compound & system & theory & remark & binding energy E$_{b}$ of the iridium 4f7/2 level with respect to the Fermi energy after calibration to one experimental line [eV] & Ir 4f7/2 binding energy shift relative to the substrate peak [eV] \\
\hline
bare Ir(111) & surface Ir atom (bonded to 9 Ir, and to Sn of the adsorbate; level with the adsorbate-free surface's top heavy atom; one of 2 alike) beside intact adsorbed Sn(NMe2)4, coverage 0.98 per nm² & PBEsol ΔSCF on r2SCAN+rVV10 geometries & its lab check passed, but had no case like this; partly dissociated, with a bond stretched by over 18%; at best metastable, as a reacted form is lower & 60.33 & -0.48 \\